First-principles data

compound, space group, case, functional, result
tellurium–aluminum complex in a silicon layer of thickness 4 µm and dopant density 5×10¹⁴ cm⁻³, -, -, "PBE plus HSE06's difference at one k-point, with HSE06 band edges", E − E_VBM of the first defect level 0.984 eV; E_C − E_T of the last level 0.171 eV
Sr4Y6Pt7Si3, Amm2, nonmagnetic calculation, r2SCAN+rVV10, density 8.22 g/cm^3; cohesive energy 5.54 eV atom⁻¹; DOS at E_F 0.455 per eV per atom